Calculated properties

compound & system & method & remark & maximum restoring force on the F atom [eV/Å] & fluorine height increase Δh at peak force [Å] & emission angle with respect to the normal at the moment the fluorine escapes the surface [°] & lateral translational energy of F upon detachment from the surface [eV] & lattice kinetic energy as the departing F atom clears the slab [eV] & max. displacement in the slab as the F gets clear [Å] \\
\hline
initially adsorbate-free W(110) slab with F added at an areal density of 4.7 nm⁻² & recoil ejection of F from the surface, individual trajectory of fluorine recoiling perpendicularly outward from the very top of the slab, initial kinetic energy 5.708 eV, 2 F–W bonds to the surface, 0 K, 0.85 nm² cell & r2SCAN molecular dynamics & may be off, as the trajectory didn't conserve energy well & 3.04 & 0.62 & 3 & 0.00 & 0.13 & 0.08 \\
(101)-oriented α-cristobalite SiO2 with surface fluorine at an areal density of 4.9 × 10¹⁴ cm⁻² & recoil ejection of F from the surface, single trajectory, topmost F bonded to 1 surface Si atom and given 8.315 eV of kinetic energy along the outward normal, 1.63 nm² supercell, T = 0 K & r2SCAN molecular dynamics & - & 5.19 & 0.45 & 23 & 0.12 & 0.16 & 0.63 \\